Calculated properties

transition-state theory on HSE06-D3(BJ)//r2SCAN+rVV10 predicts that dimethylbis(methylcyclopentadienyl)hafnium adsorbed on a full inhibitor layer of acetic acid (bound by AcOH + OH* → C2H3O2* + H2O; 3.4 per nm²) on amorphous SiO2 with 4.1 OH per 100 Å² of surface (surface cell area 1.45 nm²) (remark: not checked against measurements; one patch of a glass that a learned potential made; the slab has a lower form; with estimated vibrations) has a Arrhenius activation energy of molecular desorption (250 °C) of 0.84 eV, a log10 of the rate constant of molecular desorption in s⁻¹ (150 °C) of 8.4, a log10 of the rate constant of molecular desorption in s⁻¹ (250 °C) of 10.3 and a log10 of the rate constant of molecular desorption in s⁻¹ (350 °C) of 11.6.
transition-state theory on r2SCAN+rVV10 predicts that bis(tert-butylimido)bis(dimethylamido)molybdenum adsorbed on a full inhibitor layer of trimethoxy(propyl)silane (bound by Si(nPr)(OMe)3 → SiC5H13O2* + CH2O* + ½ H2; 2.0 per nm²) on bare (110) face of molybdenum (surface cell area 1.54 nm²) (remark: not checked against measurements; with estimated vibrations) has a Arrhenius activation energy of molecular desorption (250 °C) of 0.79 eV, a log10 of the prefactor of molecular desorption in s⁻¹ (250 °C) of 19.7, a log10 of the rate constant of molecular desorption in s⁻¹ (150 °C) of 10.3 and a log10 of the rate constant of molecular desorption in s⁻¹ (250 °C) of 12.1.
transition-state theory on rev-vdW-DF2//r2SCAN+rVV10 gives HfCl4 adsorbed on a full inhibitor layer of pyridine (bound by pyridine → pyridine*; 2.5 per nm²) on bare Ru(0001) (1.57 nm² cell) (remark: not checked against measurements; the inhibitors move aside, over an unknown barrier; with estimated vibrations) a Arrhenius activation energy of molecular desorption (250 °C) of 0.94 eV, a log10 of the rate constant of molecular desorption in s⁻¹ (150 °C) of 6.4, a log10 of the rate constant of molecular desorption in s⁻¹ (250 °C) of 8.6 and a log10 of the rate constant of molecular desorption in s⁻¹ (350 °C) of 10.0.
transition-state theory on ωB97M-V//r2SCAN+rVV10 gives PH3 adsorbed on amorphous Al2O3 with 7.2 OH per 100 Å² of surface (surface cell area 1.11 nm²) (remark: not checked against measurements; includes a surface proton's move; one patch of a glass that a learned potential made; the slab has a lower form) a Arrhenius activation energy of molecular desorption (250 °C) of 0.36 eV, a log10 of the rate constant of molecular desorption in s⁻¹ (150 °C) of 10.4, a log10 of the rate constant of molecular desorption in s⁻¹ (250 °C) of 11.3, a log10 of the rate constant of molecular desorption in s⁻¹ (350 °C) of 11.8 and a log10 of the rate constant of molecular desorption in s⁻¹ (450 °C) of 12.2.
transition-state theory on r2SCAN+rVV10 predicts that imidazole adsorbed on bare TiN(100) (1.16 nm² cell) (remark: not checked against measurements; its electronic state is in doubt) has a Arrhenius activation energy of molecular desorption (250 °C) of 1.02 eV, a log10 of the prefactor of molecular desorption in s⁻¹ (250 °C) of 16.7, a log10 of the rate constant of molecular desorption in s⁻¹ (150 °C) of 4.5, a log10 of the rate constant of molecular desorption in s⁻¹ (250 °C) of 6.9, a log10 of the rate constant of molecular desorption in s⁻¹ (350 °C) of 8.4 and a log10 of the rate constant of molecular desorption in s⁻¹ (450 °C) of 9.5.
transition-state theory on r2SCAN+rVV10 predicts that ethanethiol adsorbed on bare (111) face of copper (surface cell area 0.88 nm²) has a Arrhenius activation energy of molecular desorption (250 °C) of 0.84 eV, a log10 of the prefactor of molecular desorption in s⁻¹ (250 °C) of 16.3, a log10 of the rate constant of molecular desorption in s⁻¹ (150 °C) of 6.3, a log10 of the rate constant of molecular desorption in s⁻¹ (250 °C) of 8.3, a log10 of the rate constant of molecular desorption in s⁻¹ (350 °C) of 9.5 and a log10 of the rate constant of molecular desorption in s⁻¹ (450 °C) of 10.4.
transition-state theory on ωB97M-V//r2SCAN+rVV10 predicts that (2,4-dimethylpentadienyl)(ethylcyclopentadienyl)ruthenium adsorbed on amorphous Si3N4 surface with 4.3 NH2 nm⁻² and 4.3 NH nm⁻² (surface cell area 1.16 nm²) (remark: not checked against measurements; one patch of a glass that a learned potential made; the slab has a lower form) has a Arrhenius activation energy of molecular desorption (250 °C) of 0.98 eV, a log10 of the rate constant of molecular desorption in s⁻¹ (150 °C) of 6.4, a log10 of the rate constant of molecular desorption in s⁻¹ (250 °C) of 8.6, a log10 of the rate constant of molecular desorption in s⁻¹ (350 °C) of 10.1 and a log10 of the rate constant of molecular desorption in s⁻¹ (450 °C) of 11.2.
transition-state theory on rev-vdW-DF2//r2SCAN+rVV10 gives benzaldehyde adsorbed on bare (110) face of tungsten (surface cell area 1.13 nm²) (remark: this method missed its lab check on desorption) a Arrhenius activation energy of molecular desorption (250 °C) of 4.28 eV, a log10 of the rate constant of molecular desorption in s⁻¹ (150 °C) of -31.0, a log10 of the rate constant of molecular desorption in s⁻¹ (250 °C) of -21.2, a log10 of the rate constant of molecular desorption in s⁻¹ (350 °C) of -14.6 and a log10 of the rate constant of molecular desorption in s⁻¹ (450 °C) of -9.9.
transition-state theory on HSE06-D3(BJ)//r2SCAN+rVV10 gives RuO4 adsorbed on fluorine-functionalized amorphous HfO2 at a coverage of 6.7 F/nm² (surface cell area 1.19 nm²) (remark: not checked against measurements; one patch of a glass that a learned potential made; the slab has a lower form) a Arrhenius activation energy of molecular desorption (250 °C) of 0.79 eV, a log10 of the rate constant of molecular desorption in s⁻¹ (150 °C) of 6.4, a log10 of the rate constant of molecular desorption in s⁻¹ (250 °C) of 8.2, a log10 of the rate constant of molecular desorption in s⁻¹ (350 °C) of 9.4 and a log10 of the rate constant of molecular desorption in s⁻¹ (450 °C) of 10.3.
transition-state theory on ωB97M-V//r2SCAN+rVV10 gives dicarbonyl(cyclopentadienyl)(ethyl)ruthenium adsorbed on amorphous TiO2 with 4.1 OH per 100 Å² of surface (surface cell area 1.46 nm²) (remark: not checked against measurements; one patch of a glass that a learned potential made) a Arrhenius activation energy of molecular desorption (250 °C) of 0.92 eV, a log10 of the rate constant of molecular desorption in s⁻¹ (150 °C) of 7.0, a log10 of the rate constant of molecular desorption in s⁻¹ (250 °C) of 9.1, a log10 of the rate constant of molecular desorption in s⁻¹ (350 °C) of 10.5 and a log10 of the rate constant of molecular desorption in s⁻¹ (450 °C) of 11.5.
transition-state theory on r2SCAN+rVV10 predicts that (1-ethyl-1,4-cyclohexadiene)(ethylbenzene)ruthenium adsorbed on hydroxylated monoclinic ZrO2(-111) with 4.5 bridging OH nm⁻² (surface cell area 1.33 nm²) (remark: not checked against measurements) has a Arrhenius activation energy of molecular desorption (250 °C) of 1.03 eV, a log10 of the prefactor of molecular desorption in s⁻¹ (250 °C) of 18.3, a log10 of the rate constant of molecular desorption in s⁻¹ (150 °C) of 6.1, a log10 of the rate constant of molecular desorption in s⁻¹ (250 °C) of 8.4, a log10 of the rate constant of molecular desorption in s⁻¹ (350 °C) of 10.0 and a log10 of the rate constant of molecular desorption in s⁻¹ (450 °C) of 11.1.
transition-state theory on HSE06-D3(BJ)//r2SCAN+rVV10 predicts that H2O adsorbed on a full inhibitor layer of butylphosphonic acid (bound by BuPO3H2 + OH* → PC4H10O3* + H2O; 4.7 per nm²) on amorphous Ta2O5 with 4.7 OH per 100 Å² of surface (surface cell area 1.27 nm²) (remark: r2SCAN+rVV10 missed its lab check on layers' densities and losses; one patch of a glass that a learned potential made; the reference surface relaxed to a lower form; the slab has a lower form) has a Arrhenius activation energy of molecular desorption (250 °C) of 0.45 eV, a log10 of the rate constant of molecular desorption in s⁻¹ (150 °C) of 10.5, a log10 of the rate constant of molecular desorption in s⁻¹ (250 °C) of 11.6, a log10 of the rate constant of molecular desorption in s⁻¹ (350 °C) of 12.3 and a log10 of the rate constant of molecular desorption in s⁻¹ (450 °C) of 12.7.
transition-state theory on optB88-vdW//r2SCAN+rVV10 predicts that MoCl5 adsorbed on a full inhibitor layer of aniline (bound by aniline + OH* → C6H6N* + H2O; 4.2 per nm²), less one molecule per cell, on Cu2O(100) slab with 5.6 bridge-bonded OH per nm² (native Cu oxide model) (surface cell area 1.43 nm²) (remark: not checked against measurements; the adsorbed precursor is ionized, so this holds only at about one per cell; with estimated vibrations) has a Arrhenius activation energy of molecular desorption (400 °C) of 1.64 eV, a log10 of the rate constant of molecular desorption in s⁻¹ (250 °C) of 0.4, a log10 of the rate constant of molecular desorption in s⁻¹ (400 °C) of 4.0 and a log10 of the rate constant of molecular desorption in s⁻¹ (550 °C) of 6.2.